LaPtAu in Pmma, orthorhombic, point defect v$_{\mathrm{Pt}}^{0}$; r2SCAN; change of the net moment by a vacancy 0.00 μB
Co$_{2}$Ge$_{3}$ in C2/c, monoclinic, (100) surface plane; r2SCAN; work function 4.57 eV
Ta2FeOsAl2 in P21/m, (20-1) surface; r2SCAN; work function 4.23 eV
PbSb2O6-type SrSb$_{2}$O$_{6}$; HSE06; complexity factor of the electrons in HSE06 1; electron mass in HSE06, in the lightest direction 0.37 mₑ; electron mass in HSE06, in the heaviest direction 0.56 mₑ; assured complexity factor of the electrons in HSE06 1; assured density-of-states mass of the electrons in HSE06 0.42 mₑ; least vertical distance from the electrons' band to the next, near its edge, in HSE06, up to 5 eV 3.06 eV